C54 TiGe$_{2}$ by MS2 -> electronic DOS in a window of about ±0.2 eV centered on the Fermi energy 0.350 states/eV per atom
GaSnSe (space group C2/m) by HSE06+D3(BJ) -> electronic DOS in a window of about ±0.4 eV centered on the Fermi energy 0.202 states/eV per atom